DFT results

zincblende indium mononitride(110) surface, t_film = 14.1 Å
functional: DFT-LDA
electron affinity: 5.21 eV
experiment: InN (P63mc): electron affinity 5.7 eV

ordered ZnS0.5Te0.5(11-20) surface [No. 160], t_film = 4.0 Å
functional: GGA-PBE
electron affinity: 2.60 eV

YSc3InN5(110) surface [No. 107], t_film = 4.6 Å
functional: GGA-PBE
electron affinity: 2.36 eV

ordered InBr0.5I0.5 [No. 38], two-dimensional structure, thickness of 2 layers
functional: DFT-LDA
remark: doubtful
electron affinity: 3.33 eV

PbSnI4 [No. 10], two-dimensional structure, thickness of 3 layers
functional: HSE06@PBE
electron affinity: 3.60 eV

ordered AlP0.4As0.6(11-20) surface [No. 160], t_film = 8.0 Å
functional: PBE+D4
electron affinity: 4.26 eV

carborundum [No. 187], two-dimensional structure, thickness of 4 layers
functional: rev-vdW-DF2
remark: doubtful
electron affinity: 3.64 eV
experiment: SiC (6H, P63mc): electron affinity 3.45 eV

Ge4S3Se5 [C2], (100) surface, 10.2 Å film
functional: DFT-LDA
electron affinity: 4.54 eV

2H-WSSe, two-dimensional structure, 1-layer-thick film
functional: HSE06@PBE
remark: doubtful
electron affinity: 3.00 eV

In2AlPAs2(010) surface [No. 8], t_film = 6.3 Å
functional: GGA-PBE
electron affinity: 4.58 eV

Ge4H, two-dimensional structure, outermost H replaced by Cl
functional: GGA-PBEsol
electron affinity: 5.71 eV

GST225(010) surface [No. 8], t_film = 12.2 Å
functional: DFT-LDA
electron affinity: 4.36 eV

PbSb2O6-type CaSb2O6 [P-31m], (11-20) surface, 5.3 Å film
functional: GGA-PBE
electron affinity: 5.33 eV

Ge2PBr [No. 31], two-dimensional structure, 1-layer-thick film
functional: HSE06@PBE
electron affinity: 4.00 eV

LiLaTiO4 [P4/nmm], (100) surface, 5.6 Å film
functional: PBEsol+U
electron affinity: 2.23 eV

BeHgZnTe3(010) surface [No. 8], t_film = 4.3 Å
functional: PBE+D3(BJ)
electron affinity: 3.22 eV

SnGeO4 [I41/a], (001) surface, 10.7 Å film
functional: GGA-PBEsol
electron affinity: 6.59 eV

Li2LuBiS4(010) surface [No. 12], t_film = 5.8 Å
functional: GGA-PBEsol
electron affinity: 4.22 eV

3R-ZrCl2 [R3m], sheet, 5 layers
functional: PBE+rVV10L
remark: doubtful
electron affinity: 3.15 eV

silicon(IV) oxide, (0001)-oriented slab, roughly 7 Å in thickness, outermost O sites occupied by Se
functional: HSE06@PBE
electron affinity: 3.63 eV

ditantalum pentoxide(100) surface [No. 65], t_film = 9.7 Å
functional: GGA-PBE
electron affinity: 3.83 eV
experiment: Ta2O5 (phase not stated): electron affinity 3.3 eV

boron monophosphide [No. 194], two-dimensional structure, thickness of 3 layers
functional: rev-vdW-DF2
electron affinity: 5.13 eV

AlGa3N4 [Cm], (010) surface, 8.0 Å film
functional: HSE06@PBE
electron affinity: 3.58 eV

polar orthorhombic hafnium(IV) oxide(100) surface [No. 29], t_film = 7.8 Å
functional: HSE06@PBE
electron affinity: 2.42 eV
experiment: HfO2 (phase not stated): electron affinity 2.5 eV

CdNi2Br6 [C2/m], sheet, 1 layer
functional: DFT-LDA
electron affinity: 5.56 eV

wurtzite gallium monophosphide(10-10) surface [No. 186], t_film = 10.0 Å
functional: rSCAN
electron affinity: 3.84 eV
experiment: GaP (F-43m): electron affinity 4 eV (300 K)

rutile zinc(II) fluoride(001) surface, t_film = 7.9 Å
functional: GGA-PBE
electron affinity: 4.18 eV

indium(II) sulfide, two-dimensional structure
functional: HSE06 hybrid DFT
electron affinity: 3.98 eV

ZrSSe [P-3m1], sheet, 2 layers
functional: revPBE
electron affinity: 5.67 eV

Hg3Se2Te(010) surface [No. 44], t_film = 6.8 Å
functional: PBE+D3(BJ)
electron affinity: 4.51 eV

2H β-gallium monoselenide, two-dimensional structure, 1-layer-thick film
functional: DFT-LDA
electron affinity: 4.20 eV
experiment: GaSe (phase not stated): electron affinity 3.35 eV

KAgSb2S4(100) surface [No. 5], t_film = 10.2 Å
functional: r2SCANh
electron affinity: 3.24 eV